Computed values

polar orthorhombic (Pca21) HfO2, pinned to the (011) surface mesh of the polar phase at +1% biaxial strain, own lowest-energy film orientation; HSE06 on r²SCAN+rVV10 geometries (remark: not checked against measurements); energy difference from the polar Pca2_1 film, E − E_film(Pca2_1): 0.0 meV per formula unit